Calculations on the reaction O-H* + Ru(EtCp)2 → O-Ru(EtCp)* + EtCpH (Ru(EtCp)2 = bis(ethylcyclopentadienyl)ruthenium) at a full inhibitor layer of pivalic acid (bound by tBuCOOH + OH* → C5H9O2* + H2O; 2.8 per nm²) on amorphous SiO2 with 4.1×10¹⁴ OH/cm² (A = 1.45 nm² per cell) with HSE06-D3(BJ)//r²SCAN+rVV10 (remark: not checked against measurements; one patch of a glass that a learned potential made; the slab has a lower form) yield an ETS relative to the separated reactants of 2.90 eV, a ΔE‡ (from the adsorbed state) of 3.55 eV, a reaction energy to the adsorbed products, relative to the separated reactants of 2.20 eV and an E(separated products) − E(separated reactants) of 2.07 eV.
With optB88-vdW//r²SCAN+rVV10, we obtain for the reaction O-H* + MoO2Cl2 → O-MoO2Cl* + HCl at a full inhibitor layer of (diethylamino)trimethylsilane (bound by SiMe3(NEt2) + H* → SiC3H9* + C4H11N; 2.7 per nm²), less one molecule per cell, on amorphous Al2O3 with 7.2×10¹⁴ OH/cm² (A = 1.11 nm² per cell) (remark: not checked against measurements; one patch of a glass that a learned potential made; the slab has a lower form) an ETS relative to the separated reactants of -0.07 eV, a ΔE‡ (from the adsorbed state) of 1.13 eV, a reaction energy to the adsorbed products, relative to the separated reactants of -0.72 eV and an E(separated products) − E(separated reactants) of -0.29 eV.
Calculations on the reaction Mo(PhEt)2 → C16H19Mo* + H* (by C-H scission; Mo(PhEt)2 = bis(ethylbenzene)molybdenum) at a full inhibitor layer of (dimethylamino)trimethylsilane (bound by SiMe3(NMe2) → SiC5H14N* + ½ H2; 2.0 per nm²) on bare W(110) (1.48 nm² cell) with r²SCAN+rVV10 (remark: not checked against measurements; a structure isn't fully relaxed; an unconfirmed saddle; other bonds change too; the inhibitors move aside, over an unknown barrier) yield an ETS relative to the separated reactants of 0.41 eV and an increase in TS energy caused by the inhibitor, relative to the uninhibited surface, each at its best site of 4.32 eV.
With optB88-vdW//r²SCAN+rVV10, we obtain for the reaction HfCp2Cl2 → C10H9Cl2Hf* + H* (by C-H scission; HfCp2Cl2 = dichlorobis(cyclopentadienyl)hafnium) at a full inhibitor layer of acetic acid (bound by AcOH → C2H3O2* + ½ H2; 7.6 per nm²) on bare Ru(0001) surface (A = 1.57 nm² per cell) (remark: not checked against measurements; a surface atom is drawn up, over an unknown barrier; from a constrained structure, not a true saddle) an ETS relative to the separated reactants of 5.22 eV, a ΔE‡ (from the adsorbed state) of 5.82 eV and an increase in TS energy caused by the inhibitor, relative to the uninhibited surface, each at its best site of 6.60 eV.
Calculations on the reaction N-H* + Ru(EtCp)2 → N-Ru(EtCp)* + EtCpH (Ru(EtCp)2 = bis(ethylcyclopentadienyl)ruthenium) at a full inhibitor layer of butyltrihydroxysilane (bound by Si(nBu)(OH)3 + NH2* → SiC4H11O3* + NH3; 3.4 per nm²) on a-Si3N4 surface bearing 4.3 NH2 groups and 4.3 NH groups per nm² (A = 1.16 nm² per cell) with ωB97M-V//r²SCAN+rVV10 (remark: not checked against measurements; from a constrained structure, not a true saddle; its edge-sharing tetrahedra may be unusually reactive; one patch of a glass that a learned potential made; the slab has a lower form) yield an ETS relative to the separated reactants of 5.67 eV, a ΔE‡ (from the adsorbed state) of 6.79 eV and an increase in TS energy caused by the inhibitor, relative to the uninhibited surface, each at its best site of 3.68 eV.
With optB88-vdW//r²SCAN+rVV10, we obtain for the reaction O-H* + Ru(tmm)(CO)3 → O-Ru(CO)3(tmm·H)* (Ru(tmm)(CO)3 = tricarbonyl(trimethylenemethane)ruthenium) at a full inhibitor layer of butylphosphonic acid (bound by BuPO3H2 + OH* → PC4H10O3* + H2O; 3.3 per nm²) on amorphous HfO2 with 6.7×10¹⁴ OH/cm² (A = 1.19 nm² per cell) (remark: not checked against measurements; a higher saddle may lie on the way; from a constrained structure, not a true saddle; one patch of a glass that a learned potential made) an ETS relative to the separated reactants of 1.86 eV, a ΔE‡ (from the adsorbed state) of 2.63 eV and an increase in TS energy caused by the inhibitor, relative to the uninhibited surface, each at its best site of 1.61 eV.